Task: estimate the PBE+D3(BJ) result for CaZn4Cu (space group Cmmm) (-0.75% biaxial strain in the (001) plane).
Answer: density of states within about 0.2 eV of the Fermi energy 0.407 states/eV per atom

Q: What does PBEsol give for In2Ga3AlAs6 (space group Cm) (+0.5% biaxial strain in the (001) plane)?
A: The volume is 24.6 A^3/atom.

Task: estimate the r2SCAN0 result for SnSiO4 (space group P2).
Answer: calculated band gap 5.65 eV

Q: What does PBE give for Ni$_{7}$PdGe$_{4}$Si$_{4}$ (space group Pm)?
A: The d$_{min}$(Si–first shell) is 2.297 Å and the distance from Si to its farthest first-shell neighbor is 2.674 Å.

Task: estimate the r2SCAN result for NbZr$_{2}$Ta$_{3}$N$_{3}$ (space group Cm) (biaxially strained by +0.5% in the (001) plane).
Answer: volume 14.2 A^3/atom

Task: estimate the PET-OMAD-S (machine-learned potential) result for ordered Ba$_{0.5}$Ca$_{0.5}$TiO$_{3}$ (space group P4/mmm) (+1% [001] uniaxial strain).
Answer: strain energy per atom 0.967 meV atom⁻¹ and longitudinal stress in uniaxial tension (+) or compression (−) 2.546 GPa

Q: What does PBE0@PBE give for rock salt CaSe?
A: The calculated band gap is 3.77 eV.
Measurements on it find a band gap of 3.85 eV (NaCl structure, 2 K, indirect, X-Gamma).

Q: What does PW91 give for PtNi$_{3}$ (space group Pm-3m) (in the unit cell of Ni$_{3}$Fe)?
A: The density of states within about 0.2 eV of the Fermi energy is 1.566 states/eV per atom, the near-E$_{F}$ spin polarization is -58.12 % and the maximum site-projected spin moment is 0.634 Bohr magnetons.